Calculated properties

According to r2SCAN with independent particles and HSE06's gap, trigonal GdAu3O6 [P-3m1] (gap: HSE06, wavelength: 589, thickness: 500) has a polarization-dependent absorption edge shift of 0.02 eV, an optical absorption coefficient α at 589 nm of 0.00 per μm, a photovoltaic efficiency limit for an absorber thickness of 500 nm of 0.9 %, an IPA optical dielectric constant of 5.44 and an Abbe number of 16.7.